[optB88-vdW//rev-vdW-DF2] the reaction Al(C2H5)(acac)* → Al(acac)* + C2H5* on Al-terminated RuAl(100), acac: acetylacetonate (remark: this method puts whole depositions too far uphill): ΔE_rxn (species adsorbed separately) = 0.66 eV
[optB88-vdW//rev-vdW-DF2] elementary step *TaF → *Ta + *F on the Al-terminated (110) surface of Al3Ta (remark: this method puts whole depositions too far uphill): ΔE_rxn (species adsorbed separately) = 0.62 eV
[rev-vdW-DF2] BHF2* dissociation to BF2* + H* at the (321) surface of molybdenum (remark: not checked against measurements): ΔE_rxn (species adsorbed separately) = -0.17 eV
[rev-vdW-DF2] Ir(C2H4)2* dissociation into Ir(C2H4)* and C2H4* on Ir(111) (remark: this method puts whole depositions too far uphill): ΔE_rxn (species adsorbed separately) = -0.24 eV
[rev-vdW-DF2//r2SCAN+rVV10] pristine Cu(111), reaction Hf(NMe2)4 → C8H23HfN4* + H* (by C-H scission; Hf(NMe2)4 = tetrakis(dimethylamido)hafnium) at a full inhibitor layer of acetylacetone (enol) (bound by Hacac → C5H7O2* + ½ H2; 2.7 per nm²), less one molecule per cell,, A = 1.48 nm² per cell (remark: not checked against measurements; no path to this product was searched; the inhibitors move aside, over an unknown barrier): reaction energy before product desorption, relative to the separated reactants = -0.13 eV
[RPBE//r2SCAN+rVV10] unpassivated a-HfO2 surface, reaction MoO2Cl2 → MoO2Cl* + Cl* (dissociative adsorption), in-plane supercell area of 1.19 nm² (remark: not checked against measurements; one patch of a glass that a learned potential made): final-state energy referenced to the separated reactants = -1.03 eV, reaction energy (from the separated reactants to the product, at the best site found) = -1.71 eV
[r2SCAN+rVV10] pristine Ru(0001), reaction HfCl4 → HfCl4* (between the inhibitors) at a full inhibitor layer of pivalic acid (bound by tBuCOOH → C5H9O2* + ½ H2; 3.8 per nm²), less one molecule per cell,, A = 1.57 nm² per cell (remark: not checked against measurements; other bonds change too; the inhibitors move aside, over an unknown barrier): reaction energy before product desorption, relative to the separated reactants = -2.90 eV
[r2SCAN+rVV10//rev-vdW-DF2] CHCHCH* → C2H2* + CH* over the Si-terminated (011) facet of IrSi (b < a < c) (remark: not checked against measurements): ΔE_rxn (species adsorbed separately) = 1.20 eV
[ωB97M-V//r2SCAN+rVV10] amorphous Al2O3 film surface with an areal OH density of 7.2/nm², reaction Mo(cht)(CO)3 → Mo(cht)(CO)2* + CO (Mo(cht)(CO)3 = tricarbonyl(cycloheptatriene)molybdenum), A = 1.11 nm² per cell (remark: not checked against measurements; one patch of a glass that a learned potential made; the slab has a lower form): reaction energy before product desorption, relative to the separated reactants = -0.57 eV, reaction energy including product desorption, relative to the separated reactants = -0.29 eV, desorption energy of the gaseous by-product = 0.28 eV
[r2SCAN+rVV10//rev-vdW-DF2] transfer of N(CH3)2 from adsorbed Mo(N(CH3)2)(NH) to the Mo/N-terminated β-Mo2N(001) surface to leave adsorbed Mo(NH) (remark: this method puts whole depositions too far uphill; the program warned about an electronic state): ΔE_rxn (species adsorbed separately) = 1.24 eV
[r2SCAN+rVV10] native oxide of tungsten, modeled as amorphous WO3 with 4.1 OH per nm², reaction O-H* + Ru(tmm)(CO)3 → O-Ru(CO)3(tmm·H)* (Ru(tmm)(CO)3 = tricarbonyl(trimethylenemethane)ruthenium) at a full inhibitor layer of (dimethylamino)trimethylsilane (bound by SiMe3(NMe2) + H* → SiC3H9* + C2H7N; 2.7 per nm²), A = 1.46 nm² per cell (remark: not checked against measurements; one patch of a glass that a learned potential made): reaction energy before product desorption, relative to the separated reactants = 2.14 eV
[RPBE//r2SCAN+rVV10] dimer-reconstructed Si(100)-(2×1) surface with each dimer atom capped by one F, etch step (*Si)GeF3 + *Si-F → *Si + *Si + GeF4(g) (GeF4 leaving, with a neighbour's F; once the site has reacted with 2 F2; Ge in place of the reacting Si atom), surface area of 1.18 nm² per cell (remark: r2SCAN+rVV10 missed its lab check on desorption): energy of reaction with the products at infinite separation = 0.96 eV, product desorption energy = -0.30 eV
[rev-vdW-DF2] Al(CH3)3F* + TiF3* → Al(CH3)2F* + Ti(CH3)F3* on Al3Ti(110) (Al termination) (remark: this method puts whole depositions too far uphill): ΔE_rxn (species adsorbed separately) = -1.04 eV
[rev-vdW-DF2] the reaction cyclo[CH(SiI3)CHCHCHCH]* → (Cp)* + SiI3* on Ni-terminated δ-Ni2Si(100) (axes b < a < c) (remark: not checked against measurements): ΔE_rxn (species adsorbed separately) = -1.42 eV
[r2SCAN on r2SCAN+rVV10 geometries] hydrogenated amorphous silicon nitride (SiN:H) with 20% H (modelled as Si44N62H26), reaction Si-N + CH3OH → Si-OCH3 + H-N of one molecule with one Si-N bond, mean over 3 typical bonds (remark: the same calculation in r2SCAN+rVV10 missed its lab check on reaction energies; the glass is a bond-switching model; many such bonds gave no path; at some sites the attacked bond doesn't fully break; at some sites it includes a lasting rearrangement of the glass): energy of reaction from the separated gas molecule and glass, negative when energetically favored = 2.55 eV
[optB88-vdW//rev-vdW-DF2] the reaction Ti(cyclo[CCHCHCHCH])(Cp)* → Ti(Cp)* + cyclo[CCHCHCHCH]* on Si-terminated C49-TiSi2(021) (axes a < c < b) (remark: this method puts whole depositions too far uphill): ΔE_rxn (species adsorbed separately) = 0.37 eV
[r2SCAN+rVV10//rev-vdW-DF2] reaction CoCp(CO)* → Co(Cp)* + CO* on Co/Si-terminated CoSi(100) (remark: this method puts whole depositions too far uphill; the slab's lower magnetic state isn't used): ΔE_rxn (species adsorbed separately) = -0.68 eV
[r2SCAN+rVV10//rev-vdW-DF2] the reaction CO* → C* + O* on Si-terminated MnP-type RhSi(011) (axes b < a < c) (remark: not checked against measurements): ΔE_rxn (species adsorbed separately) = 1.52 eV
[r2SCAN+rVV10//rev-vdW-DF2] TaNCl3* → TaCl3* + N* on ε-TaN(10-11) (N-terminated) (remark: this method puts whole depositions too far uphill): ΔE_rxn (species adsorbed separately) = 0.96 eV
[optB88-vdW//r2SCAN+rVV10] amorphous Si3N4 with 4.3 NH2 and 4.3 NH per nm², reaction Ru(tmm)(CO)3 → Ru(tmm)(CO)2* + CO (Ru(tmm)(CO)3 = tricarbonyl(trimethylenemethane)ruthenium) at a full inhibitor layer of dichlorodimethylsilane (bound by SiMe2Cl2 + H* → SiC2H6Cl* + HCl; 2.6 per nm²), less one molecule per cell,, 1.16 nm² cell (remark: not checked against measurements; its edge-sharing tetrahedra may be unusually reactive; one patch of a glass that a learned potential made; the slab has a lower form): reaction energy before product desorption, relative to the separated reactants = 0.62 eV, reaction energy including product desorption, relative to the separated reactants = 0.75 eV
[optB88-vdW//rev-vdW-DF2] the reaction Si(CH3)2(OC(CH3)(CHC(CH3)(O)))* → Si(CH3)(OC(CH3)(CHC(CH3)(O)))* + CH3* on Co(0001) (remark: not checked against measurements): ΔE_rxn (species adsorbed separately) = -0.06 eV
[optB88-vdW//r2SCAN+rVV10] bare WC(0001), ending in W, reaction MoOCl4 → MoCl4* + O*, 0.88 nm² cell (remark: not checked against measurements): reaction energy before product desorption, relative to the separated reactants = -6.70 eV
[optB88-vdW//rev-vdW-DF2] NH3* + O* → NH2* + OH* on RhAl(110) (Al/Rh termination) (remark: not checked against measurements): ΔE_rxn (species adsorbed separately) = 0.27 eV
[r2SCAN+rVV10//rev-vdW-DF2] surface decomposition of SiI2* to SiI* + I* on the Si termination of TaSi2(10-12) (remark: not checked against measurements; the surface itself rearranges): ΔE_rxn (species adsorbed separately) = -1.05 eV
[r2SCAN+rVV10//rev-vdW-DF2] the reaction cyclo[CH(SiCl)CHCHCHCH]* → (Cp)* + SiCl* on Si-terminated PtSi(011) (axes b < a < c) (remark: not checked against measurements): ΔE_rxn (species adsorbed separately) = 0.42 eV
[rev-vdW-DF2] reaction TiCp(NH)Cl2* → TiCpNCl2* + H* on N/Ti-terminated TiN(100) (remark: this method puts whole depositions too far uphill): ΔE_rxn (species adsorbed separately) = 0.65 eV
[optB88-vdW//rev-vdW-DF2] RhCl(CO)2(a) + AlH2(a) → Rh(CO)2(a) + AlH2Cl(a) on a Rh(111) surface (remark: this method puts whole depositions too far uphill; a bond is so stretched that an adsorbate may be little more than its pieces): ΔE_rxn (species adsorbed separately) = -0.78 eV
[RPBE//rev-vdW-DF2] adsorbed MoBr4 + adsorbed H → adsorbed MoBr3 + adsorbed HBr on Si-terminated tetragonal MoSi2(112) (remark: this method puts whole depositions too far uphill): ΔE_rxn (species adsorbed separately) = -0.41 eV
[RPBE//r2SCAN+rVV10] hydroxylated α-cristobalite SiO2(101) with 4.9 single silanols per nm², reaction O-SiMe2(NMe2)* + OH → O-SiMe(NMe2)(OH)* + Me (ligand's substitution by a radical; following O-H* + SiMe2(NMe2)2 → O-SiMe2(NMe2)* + HNMe2; the grafted Si is bonded to one O of the surface), A = 1.63 nm² per surface cell (remark: not checked against measurements): E_rxn (separated products vs. separated reactants) = -1.76 eV
[optB88-vdW//rev-vdW-DF2] reaction WHCp2* → WCp2* + H* on W(110) (remark: this method puts whole depositions too far uphill): ΔE_rxn (species adsorbed separately) = -0.13 eV
[rev-vdW-DF2//r2SCAN+rVV10] H-passivated Ge(100)-2×1 with each dimer atom bonded to one H, reaction Ge-H* + BuSH → Ge-SBu* + H2 (BuSH = butanethiol), A = 1.28 nm² per cell (remark: not checked against measurements): reaction energy before product desorption, relative to the separated reactants = -0.77 eV, reaction energy including product desorption, relative to the separated reactants = -0.72 eV, desorption energy of the gaseous by-product = 0.05 eV
[RPBE//rev-vdW-DF2] the reaction C2H2* → 2 CH* on Si-terminated Mo3Si(110) (remark: not checked against measurements): ΔE_rxn (species adsorbed separately) = 0.45 eV